Computed values

compound & space group & theory & vib. free energy (50 K) [meV per atom] & vib. free energy (100 K) [meV per atom] & vib. free energy (200 K) [meV per atom] & vib. free energy (298 K) [meV per atom] & vib. free energy (600 K) [meV per atom] & vib. free energy (1000 K) [meV per atom] \\
\hline
As1 In2 Sb1 & P-4m2 & r2SCAN+rVV10 & 23 & 16 & -10 & -47 & -206 & -476 \\